At the rev-vdW-DF2 level, Zr(CH3)Cl3 adsorbed on Al-terminated D023-ZrAl3(110) shows a Zr–H bond length in the adsorbate of 2.30 Å and a maximum Zr-Cl bond length within the adsorbate of 2.56 Å.